Computed values

tetragonal BaMgInSn2 (I-4m2) was studied in LDA (remark: without LO-TO splitting), where its highest zone-center phonon frequency equals 210 cm⁻¹.
Within PBEsol, hexagonal Ga5C3N (P63mc) (remark: without LO-TO splitting) is found to have a highest zone-center phonon frequency of 694 cm⁻¹.
trigonal BaTiP2S8 (P-3) was studied in PET-OMat-S+D3(BJ) (machine-learned potential) (remark: without LO-TO splitting), where its highest zone-center phonon frequency equals 597 cm⁻¹.
Within PBEsol, CdHg5S4Te2 (P3m1) (remark: without LO-TO splitting) is found to have a highest zone-center phonon frequency of 271 cm⁻¹.
Cd4HgS4Te (Imm2) was studied in PET-OMat-S (machine-learned potential) (remark: without LO-TO splitting), where its highest zone-center phonon frequency equals 259 cm⁻¹.
monoclinic Al8P5Sb3 (Pm) (with the lattice vectors of Ga8P5Sb3) was studied in PBEsol (remark: without LO-TO splitting), where its highest zone-center phonon frequency equals 447 cm⁻¹.
Within PBEsol, tetragonal TaNbIr4Al6 (I4/mmm) (remark: without LO-TO splitting) is found to have a highest zone-center phonon frequency of 435 cm⁻¹.
Within PBEsol, rhombohedral In2Al2PSb3 (R3m) (under biaxial strain of -2% in the (0001) plane) (remark: without LO-TO splitting) is found to have a highest zone-center phonon frequency of 408 cm⁻¹.
antiperovskite Ca3SnO (Pm-3m) (under biaxial strain of +0.75% in the (111) plane) was studied in PBEsol (remark: without LO-TO splitting), where its highest zone-center phonon frequency equals 289 cm⁻¹.
Within HSE12, cubic TiIr2Ga (Fm-3m) (remark: without LO-TO splitting) is found to have a highest zone-center phonon frequency of 259 cm⁻¹.
monoclinic BaPO3 (C2/m) was studied in r2SCAN (remark: without LO-TO splitting), where its highest zone-center phonon frequency equals 774 cm⁻¹.
Within HSE06, rhombohedral Mg2Cd3S3Te2 (R3m) (+0.8% strain applied along the [11-20] axis) (remark: without LO-TO splitting) is found to have a highest zone-center phonon frequency of 368 cm⁻¹.
Within PBEsol, cubic Ba2RuInO6 (Fm-3m) (under biaxial strain of +1.5% in the (111) plane) (remark: not the ground state; without LO-TO splitting) is found to have a highest zone-center phonon frequency of 738 cm⁻¹.
Within MACE-MPA-0 (machine-learned potential), trigonal ZnVF6 (P312) (with the lattice vectors of ZnNbF6) (remark: without LO-TO splitting) is found to have a highest zone-center phonon frequency of 589 cm⁻¹.
Within PBEsol, Ba2AuN (R3m) (remark: without LO-TO splitting) is found to have a highest zone-center phonon frequency of 339 cm⁻¹.
Within rVV10, trigonal ZrPt3S8 (P-3m1) (remark: without LO-TO splitting) is found to have a highest zone-center phonon frequency of 328 cm⁻¹.
Within PBEsol, orthorhombic PbGe2S2Se (Cmc21) (with the lattice vectors of PbSn2S2Se) (remark: without LO-TO splitting) is found to have a highest zone-center phonon frequency of 284 cm⁻¹.
Within SevenNet-0 (machine-learned potential), tetragonal Mg6ZnGa (I4/mmm) (remark: without LO-TO splitting) is found to have a highest zone-center phonon frequency of 201 cm⁻¹.
rhombohedral CoNi3 (R-3m) was studied in r2SCAN (remark: without LO-TO splitting), where its highest zone-center phonon frequency equals 302 cm⁻¹.
tetragonal Zn2SnSiAs4 (I-42m) (under biaxial strain of -0.8% in the (001) plane) was studied in HSE06 (remark: without LO-TO splitting), where its highest zone-center phonon frequency equals 421 cm⁻¹.
Within rVV10, monoclinic Al4S4TeSe (Cm) (under biaxial strain of -4.5% in the (100) plane) (remark: without LO-TO splitting) is found to have a highest zone-center phonon frequency of 511 cm⁻¹.
Within LDA, tetragonal ZnPb2HgS4 (P-42m) (remark: without LO-TO splitting) is found to have a highest zone-center phonon frequency of 297 cm⁻¹.
rhombohedral Ga4AlP2As3 (R3m) (+3% biaxial strain in (0001), no Poisson relaxation) was studied in HSE06 (remark: without LO-TO splitting), where its highest zone-center phonon frequency equals 396 cm⁻¹.
Within PBEsol, cadmium silicon phosphide chalcopyrite (0.5 GPa) (remark: without LO-TO splitting) is found to have a highest zone-center phonon frequency of 481 cm⁻¹.